HfCu2Zn in Fm-3m / r²SCAN / reflectivity at 450 nm 33 % / reflectivity at 550 nm 47 % / reflectivity at 633 nm 59 % / reflectivity at 650 nm 58 %
Nb2As in Pnma / r²SCAN / reflectivity at 450 nm 52 % / reflectivity at 550 nm 55 % / reflectivity at 633 nm 57 % / reflectivity at 650 nm 58 %